Simulation summary

formula; space group; system; theory; remark; result
corundum (aluminum oxide); -; tantalum in an interstitial position, charge 0, spin 1/2, about C1 symmetry, nucleus: Al with 6 O at 1.83 to 2.05 Å, 2.96 Å from the atom with the most spin; PBEsol on HSE06 geometries; -; "²⁷Al quadrupolar coupling constant -5.39 MHz; net spin within the atom's Voronoi cell 0.006 electrons"
4H-silicon carbide; P6₃mc; pair made of gallium incorporated on the silicon sublattice and hydrogen in an interstitial position, 4H polytype, charge -1, spin 1/2, on the quasi-cubic site of Si, about Cs symmetry, nucleus: Si with 4 C at 1.88 to 1.89 Å, 3.97 Å from the atom with the most spin; DD-PBE0 on HSE06 geometries; this charge is never the stable one; net spin within the atom's Voronoi cell 0.016 electrons
monoclinic HfO2; P21/c; Sc on Hf's site next to Si on Hf's site, charge -1, atom: Sc with 7 O at 2.03 to 2.28 Å, part of the defect; HSE06 ΔSCF on r²SCAN geometries; such values missed their lab check, which had only other elements; ΔEB(Sc 2p) relative to Sc_Hf (q = -1) 0.31 eV
CHCCCHCO_ads on iridium (100); -; -; rev-vdW-DF2; -; "Bader charge on the adsorbate (net) -0.64 e; Δφ on adsorption at 1.19 nm² per adsorbate -0.32 eV; ω_max of the adsorbate (harmonic) 3022 cm⁻¹"
clean anatase TiO₂(101) surface; -; B atom (bonded to 3 F, and to O of the surface) of intact adsorbed BF3, coverage 0.86 per nm²; HSE06 ΔSCF on r²SCAN+rVV10 geometries; its lab check passed, but had no case like this; B 1s binding energy (referenced to the vacuum level of the adsorbate-free surface, calibrated to one measured line) 199.00 eV
Sn(NMe2)4 adsorbed on hydroxylated rutile SnO2(110), with 4.7 terminal OH and 4.7 bridging OH per nm²; -; coverage 0.78 per nm², reacted: SnC8H25N4 (with H from the surface, on O); RPBE-D3//r²SCAN+rVV10; "not checked against measurements; depends on the slab's thickness; other products may be lower"; reactive adsorption energy E_ads vs. gas-phase adsorbate (more negative = stronger binding) -1.61 eV
In-Ga-Zn oxide (amorphous, 1:4:1 metal atomic ratio); -; "Ga atom (bonded to 4 O; 3.74 Å from the defect) at an O vacancy holding one H (charge -1; as H on metal; the missing O was bonded to 1 In and 3 Ga; nearest metals Ga at 1.8 Å, Ga at 2.0 Å, In at 2.5 Å, Ga at 2.5 Å and Ga at 3.1 Å)"; r²SCAN; "such values missed their lab check; a learned potential made the glass; metals trap two of the electrons, and in HSE06 such forms are almost never as stable as charge +1"; "C_Q(⁷¹Ga) 23.3 MHz; EFG asymmetry parameter η 0.54"
Si(OEt)4 adsorbed on Ge(100)-(2×1), with one OH and one H on each dimer, and every OH on the same side of the row; -; coverage 0.78 per nm², intact; HSE06-D3//r²SCAN+rVV10; not checked against measurements; adsorbate binding energy Eb (more negative = stronger binding) -1.08 eV
the reaction SiH4* → SiH3* + H* on Ru/Si-terminated CsCl-type RuSi(110) precovered with 6.2 CO per nm²; -; 0.97 nm² cell; harmonic transition-state theory on r²SCAN+rVV10//rev-vdW-DF2; the same calculation in rev-vdW-DF2 missed its lab check on clean surfaces' barriers; "log₁₀(k_−1/s⁻¹), reverse step, per site with θ = 1 for each reacting adsorbate, T = 300 °C 3.6; log10 γ (reaction probability per gas-phase collision with the surface, no blocking by the layer, 300 °C) 0.0"
Mo₃Si (trimolybdenum silicide); Pm3̄n; indium incorporated on the molybdenum sublattice; r²SCAN; not checked against measurements; dissolution energy of In with elemental bulk In and Mo as reference states 3.27 eV
wurtzite GaN; P63mc; Mg on Ga's site next to a vacancy of Ga, net spin 2 μB at charge +2 and 1 μB at charge +1; HISS; "the same atoms are lower as another defect; this method missed its lab check"; "(2+/+) CTL above the VBM 0.98 eV; (2+/+) CTL below the CBM 3.08 eV"
freestanding ZrO₂ membrane with (001) faces and 6 cation layers, derived from the monoclinic P21/c polymorph; -; 2×1 cell, bare, doped with 2 La for Zr and 1 O vacancy per 54 Å² cell, dopants in the second cation layer; r²SCAN on r²SCAN+rVV10 geometries; "the same calculation in r2SCAN+rVV10 missed its lab check; includes a lasting rearrangement of the host; the doped film is only metastable with the dopants in the middle"; dopant segregation energy (mid-film reference, negative when segregation is favored) -0.595 eV per La
interstitial O at the Σ3 (112)[1-10] symmetric tilt grain boundary in L12 Al3Sc; -; one solute atom per 1.64 nm²; RPBE; "not checked against measurements; the cut leaves faces that lie above the crystal's plain ones"; ΔW_sep per solute atom (Rice-Wang), as-cleaved solute site, negative for embrittlement -0.46 eV
amorphous In-Ga-Zn oxide (In:Ga:Zn = 5:1:3); -; "Zn atom (bonded to 4 O; 4.00 Å from the defect) at an O vacancy holding one H (charge +1; as H on metal; the missing O was bonded to 3 In and 1 Zn; nearest metals Zn at 1.9 Å, In at 2.1 Å, In at 2.2 Å, In at 2.8 Å and Zn at 3.0 Å)"; HSE06 on r²SCAN geometries; "such values missed their lab check; a learned potential made the glass"; C_Q(⁶⁷Zn) 32.8 MHz
monoclinic ZrO2; P21/c; Tc on Zr's site, charge -1, spin 1, about C1 symmetry, nucleus: Zr with 7 O at 2.05 to 2.27 Å, 3.18 Å from the atom with the most spin; DD-PBE0 on HSE06 geometries; "hardly checked against measurements for such a metal; the isotropic part lacks core polarization"; anisotropic component (A∥ − A_iso)/2 of the ⁹¹Zr hyperfine tensor -0.41 MHz
initially bare W(110), then modified (added H: 21.2 per nm²); -; recoil ejection of W from the surface, kick along the outward normal to the W atom, which has 10 W-W and 4 W-H bonds to the surface and lies 1.21 Å below the highest atom, 0.85 nm² cell at 0 K; r²SCAN molecular dynamics; "this method missed its lab check on differences between elements' cohesive energies; the free atom's calculated spin isn't the real one's; it passes close to another atom; from the kinematics of one elastic head-on hit from behind, so not a sputtering threshold"; "lowest helium ion kinetic energy that can impart the threshold recoil 126 eV; lowest neon ion kinetic energy that can impart the threshold recoil 29.6 eV; lowest argon ion kinetic energy that can impart the threshold recoil 18.0 eV; lowest krypton ion kinetic energy that can impart the threshold recoil 12.3 eV; lowest xenon ion kinetic energy that can impart the threshold recoil 10.8 eV; electron energy Ee required to produce the threshold recoil in a head-on elastic collision 568 keV"